Computed values

* ordered CdS0.75Te0.25 (Cm, monoclinic), (010) slab, 10.6 Å slab: r2SCAN VBM depth below vacuum 6.0 eV
* InP (indium phosphide) (P42/mnm, tetragonal), (100) slab, 17.9 Å slab: OFR2 VBM depth below vacuum 5.2 eV; vs measured: InP (F-43m): ionisation energy = 5.65 eV ((100) face, cleaned and annealed surface, UV photoemission)
* InNbO4 (indium niobate) (P2/c, monoclinic), (010) slab, 11.6 Å slab: HSE03 VBM depth below vacuum 7.9 eV
* SrGeN2 (P21/c), (001) surface, 7.9 Å film: HSE12s+SOC VBM depth below vacuum 3.9 eV